C5H7NO3 (Fdd2)
functional: HSE
calculated least direct gap: 5.11 eV
calculated band gap with spin-orbit coupling: 5.08 eV